compound	symmetry	method	smallest first-neighbour distance of nitrogen [angstrom]	longest N–neighbour distance in the first coordination sphere [angstrom]
In5AlN6	Cm	PBEsol	1.898	2.214
ordered Ga0.75Al0.25N	Cm	PBEsol	1.898	1.960
ordered W0.25Mo0.75N	C2/m	r2SCAN	2.149	2.224
Rb4NCl	C2/m	PBEsol	2.764	2.907